LDA predicts that the (100) facet of Si1 Sr1 (space group #63) (film 7.1 angstroms in thickness) has a theoretical band gap E$_g$ of 0.00 eV.
PBE gives Cd1 Te1 a compression modulus of 36 GPa. Measurements on it find a bulk modulus of 42 GPa (cubic ZnS type, mean cation polyhedral modulus, equals crystal's by symmetry).
vdW-DF2 predicts that a vanadium-for-titanium substitution in S6 Sn2 Ti1 (space group #164) (substitution level 1/4) (remark: doubtful: it includes the strain energy of another functional's geometry) has an energy of substitution of 1.90 eV.
PBEsol predicts that the (110) facet of anatase HfO$_2$ (space group #141) (film 5.6 angstroms in thickness) has a mean distance to the closest neighbouring atom of 1.947 angstrom, a film thickness t from the outermost nuclear positions of 4.563 angstrom and a shortest interatomic distance of 1.927 angstrom.
PBEsol gives substitutional manganese in hexagonal close-packed Os (substitution level 1/36) (remark: doubtful) a D(E) averaged from about 0.4 eV below to about 0.4 eV above E$_F$ of 0.585 states/eV per atom.
LDA predicts that the (110) facet of C1 Nb1 (space group #216) (film 5.1 angstroms in thickness) has a D(E) averaged from about 0.2 eV below to about 0.2 eV above E$_F$ of 0.570 states/eV per atom.
PBEsol gives the (11$\bar{2}$0) facet of Cu1 Ni1 (space group #187) (film 4.9 angstroms in thickness) a surface energy γ of 2.39 J m⁻².
PBE gives the (001) facet of Au2 Sc1 (space group #139) (film 4.4 angstroms in thickness) a work function Φ of 4.62 eV.
LDA predicts that the (11$\bar{2}$0) facet of C1 Ge1 Sn2 (space group #160) (film 7.7 angstroms in thickness) has a mean distance to the closest neighbouring atom of 2.258 angstrom, a film thickness t from the outermost nuclear positions of 7.260 angstrom and a shortest interatomic distance of 2.098 angstrom.
PBE predicts that the (11-20) surface of HgCdSe2 (space group P3m1) (8.8 Å film) has an E$_{vac}$ − E$_{CBM}$ of 4.59 eV.
PBEsol predicts that the (11-20) surface of Rb2LiFeF6 (space group P-3m1) (6.1 Å film) has an E$_{vac}$ − E$_{CBM}$ of 4.13 eV.
rev-vdW-DF2 predicts that Ge2 Sb1 Sc1 Se5 (space group #156) has a theoretical smallest valence-to-conduction band gap at the same k-point of 0.653 eV.